DFT results

1. BrLi (space group P6_3/mmc, No. 194): r2SCAN+D4 formation energy -1.72 eV per atom [observed: BrLi (cubic, Fm-3m): formation enthalpy = -350 kJ/mol]
2. CuLaMg (space group P-62m, No. 189): DFT-r2SCAN computed band gap 0.00 eV
3. MoCl3 (space group P-62m): vdW-DF3-opt2 net magnetic moment 0.00 μB per atom
4. FeOBr (space group Pmmn): r2SCAN+rVV10 density 4.73 g/cm³, cohesive energy 4.33 eV/atom